compound; symmetry; case; theory; remark; result
trigonal MgCdPI; P3m1; -; r²SCAN+D3(BJ); -; formation energy -0.61 eV per atom
tetragonal Hf₂HF; P4̄m2; under an applied pressure of 6 GPa; DFT-PBE; doubtful; "cell parameter along the c axis 5.231 Å; average nearest-neighbor distance 2.013 Å; mean distance between the hafnium site and the 4 closest atoms 2.074 Å"
tetragonal Pt₆PbSb; P4/mmm; -; DFT-PBE; -; mean atomic volume 17.3 A^3/atom
tetragonal rubidium tetrachloroplatinate; P4/mmm; -; DFT-PBE; doubtful; hole conductivity effective mass (directional harmonic mean) 6.976 m₀
trigonal CdBeSSe; P3m1; -; MACE-MPA-0 (machine-learned potential); -; "C44 24.54 GPa; ν_VRH 0.325; longitudinal acoustic velocity (polycrystalline average) 4.431 km/s; v_t (polycrystal) 2.255 km/s; Θ_D (elastic) 270.7 K"
hexagonal Ni₆BSi₂; P6̄2m; (0001)-plane biaxial strain: +0.5%; DFT-PBE; -; strain perpendicular to the (0001) plane -0.829 %
orthorhombic Pb₇C; Amm2; -; r²SCAN+SOC; doubtful: it includes the strain energy of another functional's geometry; formation energy 0.50 eV per atom
tetragonal Sr₂HfZrO₆; P4/mbm; (001)-plane biaxial strain: -2.4%; DFT-PBE; -; mean atomic volume 13.6 A^3/atom